We ran DFT-r2SCAN on Mo2IrNiSi2 in F-43m, No. 216 (at 4 GPa) and found that its atomic volume is 15.1 Å³ per atom. We ran mTASK on a sheet of ordered W0.5Mo0.5S1.5Se0.5 (ΔL/L0 = +2% along the in-plane direction orthogonal to a shortest lattice vector, other dimensions clamped) and found that its electron effective mass is 0.34 m₀. We ran DFT-PBEsol on Au2HgSiS3Se in Cm, No. 8 (fixed Ag2HgSiS3Se cell) (remark: doubtful) and found that its calculated lowest direct band-gap energy E_dir is 0.303 eV. We ran optPBE-vdW on Y2RuZnC in P4/mmm, No. 123 (under biaxial strain of -1% in the (100) plane) and found that its atomic volume is 18.9 Å³ per atom.